Calculated properties

Within LDA, tetragonal Hf2VC3 (001) (I4/mmm, No. 139) (13.3 Å thin film) is found to have a density of states within about 0.2 eV of the Fermi level of 0.330 states/eV per atom.
trigonal Hf3NbAl2C2 (11-20) (P3m1, No. 156) (8.0 Å thin film) was studied in optB88-vdW, where its density of states within about 0.2 eV of the Fermi level equals 0.621 states/eV per atom.
monoclinic Sc3Pd7 (C2/m, No. 12) was studied in r²SCAN, where its density of states within about 0.2 eV of the Fermi level equals 0.319 states/eV per atom.
orthorhombic PdZn5 (110) (Amm2, No. 38) (5.8 Å thin film) was studied in HSE06 (remark: doubtful), where its density of states within about 0.2 eV of the Fermi level equals 0.326 states/eV per atom.